Calculated properties

[DFT-PBEsol] ordered InAs0.5Sb0.5 [Pmm2]: G_VRH = 23.06 GPa, polycrystalline Young's modulus (Hill) = 59.64 GPa, Poisson's ratio (Voigt–Reuss–Hill average) = 0.293, HV (empirical estimate) = 3.482 GPa, speed of sound (longitudinal, polycrystalline) = 3.736 km s⁻¹, polycrystalline transverse sound velocity = 2.021 km s⁻¹
[PET-OMat-S (machine-learned potential)] Ir2FeNi [I-4m2]: G_VRH = 114.4 GPa, polycrystalline Young's modulus (Hill) = 284.9 GPa, elastic stiffness constant C11 = 277.3 GPa, elastic stiffness constant C12 = 153.7 GPa, elastic stiffness constant C13 = 124.2 GPa, elastic stiffness constant C33 = 317.8 GPa
[PET-OMAD-S (machine-learned potential)] Zn3STe2 [Cmc21]: G_VRH = 26.03 GPa, polycrystalline Young's modulus (Hill) = 67.57 GPa, Poisson's ratio (Voigt–Reuss–Hill average) = 0.298, speed of sound (longitudinal, polycrystalline) = 4.088 km s⁻¹, polycrystalline transverse sound velocity = 2.192 km s⁻¹, elastic-constant Debye temperature TD = 250.3 K
[PET-OMAD-S (machine-learned potential)] silicon dioxide (SiO2) [I41/amd]: G_VRH = 155.9 GPa, polycrystalline Young's modulus (Hill) = 381.7 GPa, elastic stiffness constant C11 = 495.8 GPa, elastic stiffness constant C12 = 106.5 GPa, elastic stiffness constant C13 = 135.8 GPa, elastic stiffness constant C33 = 345.6 GPa; vs experiment: SiO2 (amorphous): shear modulus = 30 GPa (288 K, fibre); SiO2 (amorphous, fused quartz): Young's modulus = 73 GPa
[PET-OMat-S (machine-learned potential)] Na2TlBiI3Br3 [P1]: G_VRH = 3.04 GPa, polycrystalline Young's modulus (Hill) = 8.35 GPa, highest zone-center phonon frequency of the computed cell = 140.9 cm⁻¹, energy of mixing ΔE_mix (reference states: Na2TlBiI6 and Na2TlBiBr6, both in space group R3) = 10.18 meV/atom, Poisson's ratio (Voigt–Reuss–Hill average) = 0.375, speed of sound (longitudinal, polycrystalline) = 1.837 km s⁻¹
[DFT-PBEsol] RhZn2Al6 [P-62m]: G_VRH = 37.77 GPa, polycrystalline Young's modulus (Hill) = 100.1 GPa, elastic stiffness constant C11 = 198.6 GPa, elastic stiffness constant C12 = 72.98 GPa, elastic stiffness constant C13 = 71.32 GPa, elastic stiffness constant C33 = 93.41 GPa
[PET-MAD-S 1.6 (machine-learned potential)] InGaAlN3 [Cmc21]: G_VRH = 92.00 GPa, polycrystalline Young's modulus (Hill) = 235.2 GPa, Poisson's ratio (Voigt–Reuss–Hill average) = 0.278, HV (empirical estimate) = 13.89 GPa, speed of sound (longitudinal, polycrystalline) = 7.244 km s⁻¹, polycrystalline transverse sound velocity = 4.015 km s⁻¹
[DFT-PBEsol] KBaBO3 [C2/m]: G_VRH = 22.49 GPa, polycrystalline Young's modulus (Hill) = 60.59 GPa, Poisson's ratio (Voigt–Reuss–Hill average) = 0.347, speed of sound (longitudinal, polycrystalline) = 4.721 km s⁻¹, polycrystalline transverse sound velocity = 2.285 km s⁻¹
[DFT-HSE06] K2BiF6 [P-3m1]: G_VRH = 9.25 GPa, polycrystalline Young's modulus (Hill) = 24.43 GPa, elastic stiffness constant C11 = 41.26 GPa, elastic stiffness constant C12 = 17.98 GPa, elastic stiffness constant C13 = 15.23 GPa, elastic stiffness constant C33 = 29.04 GPa
[MACE-MPA-0 (machine-learned potential)] Ta2V2CN3 [P3m1]: G_VRH = 93.66 GPa, polycrystalline Young's modulus (Hill) = 254.7 GPa, elastic stiffness constant C11 = 511.9 GPa, elastic stiffness constant C12 = 222.6 GPa, elastic stiffness constant C13 = 179.6 GPa, elastic stiffness constant C33 = 537.0 GPa
[DFT-r2SCAN] AgGeNS [C2/c]: G_VRH = 10.73 GPa, polycrystalline Young's modulus (Hill) = 29.28 GPa, highest zone-center phonon frequency of the computed cell = 899.1 cm⁻¹, Poisson's ratio (Voigt–Reuss–Hill average) = 0.365, speed of sound (longitudinal, polycrystalline) = 3.282 km s⁻¹, polycrystalline transverse sound velocity = 1.514 km s⁻¹
[MACE-MPA-0 (machine-learned potential)] YMn2Cu [R3m]: G_VRH = 40.44 GPa, polycrystalline Young's modulus (Hill) = 104.3 GPa, elastic stiffness constant C11 = 149.8 GPa, elastic stiffness constant C12 = 59.51 GPa, elastic stiffness constant C13 = 50.19 GPa, elastic stiffness constant C33 = 127.0 GPa
[DFT-PBEsol] SrGa2Ge2O8 [P-3]: G_VRH = 29.68 GPa, polycrystalline Young's modulus (Hill) = 79.93 GPa, elastic stiffness constant C11 = 142.1 GPa, elastic stiffness constant C12 = 79.05 GPa, elastic stiffness constant C13 = 56.25 GPa, elastic stiffness constant C33 = 122.0 GPa
[MACE-MPA-0 (machine-learned potential)] CsAgLi2Sn2S4 [Cm]: G_VRH = 4.78 GPa, polycrystalline Young's modulus (Hill) = 11.88 GPa, Poisson's ratio (Voigt–Reuss–Hill average) = 0.242, speed of sound (longitudinal, polycrystalline) = 2.109 km s⁻¹, polycrystalline transverse sound velocity = 1.230 km s⁻¹, elastic-constant Debye temperature TD = 127.1 K
[PET-OMat-S (machine-learned potential)] RbYTe2 [R-3m]: G_VRH = 16.39 GPa, polycrystalline Young's modulus (Hill) = 40.84 GPa, elastic stiffness constant C11 = 51.05 GPa, elastic stiffness constant C12 = 13.92 GPa, elastic stiffness constant C13 = 16.45 GPa, elastic stiffness constant C33 = 45.70 GPa
[SevenNet-l3i5 (machine-learned potential)] BaPdInAl2 [I4mm]: G_VRH = 16.19 GPa, polycrystalline Young's modulus (Hill) = 44.19 GPa, elastic stiffness constant C11 = 79.29 GPa, elastic stiffness constant C12 = 30.21 GPa, elastic stiffness constant C13 = 51.36 GPa, elastic stiffness constant C33 = 70.92 GPa
[DFT-r2SCAN] HfSH2 [R3m]: G_VRH = 87.09 GPa, polycrystalline Young's modulus (Hill) = 213.9 GPa, elastic stiffness constant C11 = 274.4 GPa, elastic stiffness constant C12 = 82.88 GPa, elastic stiffness constant C13 = 47.08 GPa, elastic stiffness constant C33 = 279.3 GPa
[DFT-PBEsol] Ni3InSn2 [P6/mmm]: G_VRH = 58.73 GPa, polycrystalline Young's modulus (Hill) = 152.7 GPa, elastic stiffness constant C11 = 201.5 GPa, elastic stiffness constant C12 = 100.2 GPa, elastic stiffness constant C13 = 74.51 GPa, elastic stiffness constant C33 = 246.9 GPa
[PET-OMat-S (machine-learned potential)] NaCdP [P-6m2]: G_VRH = 10.19 GPa, polycrystalline Young's modulus (Hill) = 27.67 GPa, elastic stiffness constant C11 = 97.59 GPa, elastic stiffness constant C12 = 65.64 GPa, elastic stiffness constant C13 = -5.40 GPa, elastic stiffness constant C33 = 43.34 GPa
[PET-OMat-S (machine-learned potential)] TaPtCoAl [P4mm]: G_VRH = 100.2 GPa, polycrystalline Young's modulus (Hill) = 258.4 GPa, elastic stiffness constant C11 = 338.3 GPa, elastic stiffness constant C12 = 123.2 GPa, elastic stiffness constant C13 = 152.4 GPa, elastic stiffness constant C33 = 314.8 GPa
[MACE-MPA-0 (machine-learned potential)] ordered SrZr0.5Ti0.5O3 [Pm]: G_VRH = 23.78 GPa, polycrystalline Young's modulus (Hill) = 63.24 GPa, highest zone-center phonon frequency of the computed cell = 776.9 cm⁻¹, energy of mixing ΔE_mix (reference states: SrTiO3 and SrZrO3, both in space group P21/m) = 9.002 meV/atom, Poisson's ratio (Voigt–Reuss–Hill average) = 0.330, speed of sound (longitudinal, polycrystalline) = 4.958 km s⁻¹
[MACE-MPA-0 (machine-learned potential)] MgAl2Se4 [Fd-3m]: G_VRH = 24.86 GPa, polycrystalline Young's modulus (Hill) = 66.13 GPa, elastic stiffness constant C11 = 80.12 GPa, elastic stiffness constant C12 = 57.34 GPa, elastic stiffness constant C44 = 41.61 GPa, Poisson's ratio (Voigt–Reuss–Hill average) = 0.330
[PET-OMAD-S (machine-learned potential)] SrZn2AlGe [I4mm]: G_VRH = 38.44 GPa, polycrystalline Young's modulus (Hill) = 94.46 GPa, elastic stiffness constant C11 = 104.6 GPa, elastic stiffness constant C12 = 24.64 GPa, elastic stiffness constant C13 = 38.43 GPa, elastic stiffness constant C33 = 112.6 GPa
[SevenNet-l3i5 (machine-learned potential)] Rb2InLuS4 [P2/m]: G_VRH = 22.81 GPa, polycrystalline Young's modulus (Hill) = 58.08 GPa, Poisson's ratio (Voigt–Reuss–Hill average) = 0.273, speed of sound (longitudinal, polycrystalline) = 3.962 km s⁻¹, polycrystalline transverse sound velocity = 2.214 km s⁻¹, elastic-constant Debye temperature TD = 246.9 K
[PET-MAD-S 1.6 (machine-learned potential)] LiBeP [P-6m2]: G_VRH = 33.06 GPa, polycrystalline Young's modulus (Hill) = 83.99 GPa, elastic stiffness constant C11 = 215.7 GPa, elastic stiffness constant C12 = 58.52 GPa, elastic stiffness constant C13 = -2.71 GPa, elastic stiffness constant C33 = 87.95 GPa
[PET-MAD-S 1.6 (machine-learned potential)] KGaO2 [P-3m1]: G_VRH = 59.55 GPa, polycrystalline Young's modulus (Hill) = 153.2 GPa, elastic stiffness constant C11 = 238.2 GPa, elastic stiffness constant C12 = 89.71 GPa, elastic stiffness constant C13 = 32.22 GPa, elastic stiffness constant C33 = 291.7 GPa
[MACE-MPA-0 (machine-learned potential)] PtNi2Si4 [R-3m]: G_VRH = 60.90 GPa, polycrystalline Young's modulus (Hill) = 162.9 GPa, elastic stiffness constant C11 = 225.8 GPa, elastic stiffness constant C12 = 153.1 GPa, elastic stiffness constant C13 = 106.4 GPa, elastic stiffness constant C33 = 330.4 GPa
[PET-MAD-S 1.6 (machine-learned potential)] Zr3InB [Pm-3m]: G_VRH = 63.98 GPa, polycrystalline Young's modulus (Hill) = 162.6 GPa, elastic stiffness constant C11 = 246.6 GPa, elastic stiffness constant C12 = 54.14 GPa, elastic stiffness constant C44 = 48.42 GPa, Poisson's ratio (Voigt–Reuss–Hill average) = 0.271
[PET-OMat-S (machine-learned potential)] Lu4N2S2Se [C2/m]: G_VRH = 46.13 GPa, polycrystalline Young's modulus (Hill) = 116.2 GPa, Poisson's ratio (Voigt–Reuss–Hill average) = 0.260, speed of sound (longitudinal, polycrystalline) = 4.256 km s⁻¹, polycrystalline transverse sound velocity = 2.425 km s⁻¹, elastic-constant Debye temperature TD = 293.3 K
[SevenNet-0 (machine-learned potential)] TaAu3Al2 [P4/mmm]: G_VRH = 6.90 GPa, polycrystalline Young's modulus (Hill) = 20.35 GPa, elastic stiffness constant C11 = 137.6 GPa, elastic stiffness constant C12 = 126.8 GPa, elastic stiffness constant C13 = 126.9 GPa, elastic stiffness constant C33 = 161.8 GPa
[DFT-PBEsol] NbOsP [F-43m]: G_VRH = 75.33 GPa, polycrystalline Young's modulus (Hill) = 203.8 GPa, elastic stiffness constant C11 = 305.6 GPa, elastic stiffness constant C12 = 193.2 GPa, elastic stiffness constant C44 = 91.68 GPa, Poisson's ratio (Voigt–Reuss–Hill average) = 0.353
[DFT-PBEsol] CuHg2GaSeS3 [P1]: G_VRH = 23.16 GPa, polycrystalline Young's modulus (Hill) = 62.42 GPa, highest zone-center phonon frequency of the computed cell = 332.1 cm⁻¹, energy of mixing ΔE_mix (reference states: CuHg2GaSe4 and CuHg2GaS4, both in space group I-4) = 2.453 meV/atom, Poisson's ratio (Voigt–Reuss–Hill average) = 0.348, speed of sound (longitudinal, polycrystalline) = 3.876 km s⁻¹